Q: What does HSE06 hybrid DFT give for interstitial H (charge 0; as H on metal; nearest metals Zn at 1.7 Å, In at 2.3 Å, In at 2.5 Å, In at 3.1 Å and Zn at 3.2 Å) in a-InGaZnO (In:Ga:Zn = 5:1:6) (remark: not checked against measurements; a learned potential made the glass; the structure isn't a minimum in HSE06)?
A: The energy relative to the mean of the two neighbouring charge states (positive if this form is never stable, counting only the hydride at -1) is 2.04 eV.

Task: estimate the harmonic transition-state theory on r²SCAN+rVV10//rev-vdW-DF2 result for the reaction CHCHCCHC* → CHCHCCH* + C* on Al-terminated NiAl(100) (remark: the same calculation in rev-vdW-DF2 missed its lab check on barriers).
Answer: log10 of the forward rate constant in s⁻¹ (200 °C) 0.2, log10 of the forward rate constant in s⁻¹ (300 °C) 2.4, log10 of the forward rate constant in s⁻¹ (400 °C) 3.9 and log10 of the backward rate constant in s⁻¹ (300 °C, per site at unit coverages) -2.2